Calculated properties

formula & space group & system & functional & remark & specific surface energy [J m-2] \\
\hline
TiNbRu4Ga2 & P4/mmm & (001) surface & DFT-PBEsol & - & 2.84 \\
Cs4Te3S3 & P21/m & (111) surface & r2SCAN+rVV10 & - & 0.27 \\
Ge3SiO8 & P21/c & (101) surface & DFT (r2SCAN) & - & 1.19 \\
Pd₃PtAl₄(1 0 1) surface & I4/mmm & - & DFT (r2SCAN) & - & 1.45 \\
RaPtH3 & C2/c & (11-2) surface & r2SCAN+rVV10 & - & 0.52 \\
CdMnO₃(1 2 1) surface & Pnma & - & r2SCAN+U & - & 1.14 \\
Cu₂PaTe₃(0 4 1) surface & Cmcm & - & r2SCAN+rVV10 & perhaps lowered by a distortion & 0.64 \\
vanadium(II) oxide(1 1 0) surface & Cmcm & - & DFT (r2SCAN) & - & 1.72 \\
La2Sn2O7 & Fd-3m & (110) surface & DFT (r2SCAN) & - & 1.86 \\
Cs₄Ba₃Bi(CO₃)₄SeF₃(0 1 0) surface & Pmm2 & - & r2SCAN+rVV10 & - & 0.43 \\
Ba₃Ti₃O₆(BO₃)₂(101̄0) surface & P31m & - & DFT (r2SCAN) & - & 1.00 \\
ZnInAsTe(011̄8) surface & R3m & - & r2SCAN+rVV10 & - & 0.58 \\